DFT results

PET-OMAD-S (machine-learned potential) run on Cd2BeSTe2 (Cm, No. 8) finished: G_VRH = 20.67 GPa, Young's modulus (Voigt–Reuss–Hill average) = 54.65 GPa, polycrystalline Poisson's ratio ν (Hill average) = 0.322, polycrystalline P-wave velocity = 3.795 km s⁻¹, shear sound speed (polycrystalline) = 1.945 km s⁻¹, Debye temperature (elastic) = 217.9 K
DFT-r2SCAN run on RbK2NaBr4 (P2/m) (remark: without LO-TO splitting) finished: ω_max(Γ) = 148 cm^-1
DFT-PBEsol run on InRuZr2 (P4/mmm, No. 123), using the Zr2FeIn cell parameters (remark: doubtful) finished: mean Fermi velocity ⟨vF⟩ = 2.730 10⁵ m/s
SOGGA run on skutterudite IrSb3, (111) biaxial strain, ε = -1.6% finished: strain-induced change in total energy = 8.350 meV per atom, mean in-plane normal stress in the tension-positive convention = -3.443 GPa
PET-OMAD-S (machine-learned potential) run on CdGeN2 (R-3m) finished: formation enthalpy = 0.68 eV per atom
PET-MAD-S 1.6 (machine-learned potential) run on AlIn5P4As2 (P3m1, No. 156) finished: cell volume per atom = 25.7 Å^3/atom
DFT-PBEsol run on In2Te3 (I41md, No. 109) finished: lowest Γ-point phonon frequency excluding acoustic modes (imaginary reported as negative) = 20.81 cm^-1
PBEsol0 run on MgCdTe2 (P-4m2) finished: calculated bandgap = 2.83 eV